Simulation summary

* hydroxylated α-cristobalite SiO2(101) (single silanols, 4.9 OH/nm²), reaction O-H* + SiMe4 → O-SiMe3* + CH4 (first ligand exchange), cell area 1.63 nm²: transition-state theory on RPBE//r²SCAN+rVV10 (remark: r2SCAN+rVV10 missed its lab check on barriers) log10 of the rate of crossing the barrier in s⁻¹ (from the gas at 1 Torr, per free site, 100 °C) -30.5, log10 of the rate of crossing the barrier in s⁻¹ (from the gas at 1 Torr, per free site, 200 °C) -23.9, log10 of the rate of crossing the barrier in s⁻¹ (from the gas at 1 Torr, per free site, 300 °C) -19.5, log10 of the rate of crossing the barrier in s⁻¹ (from the gas at 1 Torr, per free site, 400 °C) -16.5